{"formula": "triclinic CuFeIBr3", "sg": "P1", "xc": "r2SCAN+U+rVV10", "maximum integrated spin magnetization within an atomic sphere [μB]": 3.80}
{"formula": "MgFe6Ge4", "sg": "R-3m", "xc": "r²SCAN", "maximum integrated spin magnetization within an atomic sphere [μB]": 2.66, "relative energy of the lowest-lying non-altermagnetic spin structure (lowest altermagnet taken as zero) [meV per magnetic atom]": -299}
{"formula": "rhombohedral Sc4CoRh2In", "sg": "R-3m", "xc": "r²SCAN", "maximum integrated spin magnetization within an atomic sphere [μB]": 1.51}
{"formula": "cubic AlTi4Se8", "sg": "F-43m", "xc": "r²SCAN", "maximum integrated spin magnetization within an atomic sphere [μB]": 0.57}
{"formula": "tetragonal Rb4RhO4", "sg": "I4/m", "xc": "r²SCAN", "maximum integrated spin magnetization within an atomic sphere [μB]": 1.33}
{"formula": "triclinic Lu2MgCrO6", "sg": "P-1", "xc": "r2SCAN+U", "maximum integrated spin magnetization within an atomic sphere [μB]": 1.68}
{"formula": "trigonal NaAlVF6", "sg": "P-31c", "xc": "r2SCAN+U", "maximum integrated spin magnetization within an atomic sphere [μB]": 2.28}
{"formula": "triclinic CuMg2WO6", "sg": "P1", "xc": "r2SCAN+U", "maximum integrated spin magnetization within an atomic sphere [μB]": 0.68}
{"formula": "Ti2Fe2CoIrGa2", "sg": "P-4m2", "xc": "r²SCAN", "maximum integrated spin magnetization within an atomic sphere [μB]": 0.72}
{"formula": "Ti2AuIn", "sg": "Pmmn", "xc": "r²SCAN", "maximum integrated spin magnetization within an atomic sphere [μB]": 1.11, "relative energy of the lowest-lying non-altermagnetic spin structure (lowest altermagnet taken as zero) [meV per magnetic atom]": -58}
{"formula": "rhombohedral Ba2La2MnW2O12", "sg": "R-3m", "xc": "r2SCAN+U", "maximum integrated spin magnetization within an atomic sphere [μB]": 4.10}
{"formula": "Mn2RhAuN", "sg": "P4/mmm", "xc": "r²SCAN", "maximum integrated spin magnetization within an atomic sphere [μB]": 3.34, "relative energy of the lowest-lying non-altermagnetic spin structure (lowest altermagnet taken as zero) [meV per magnetic atom]": -118}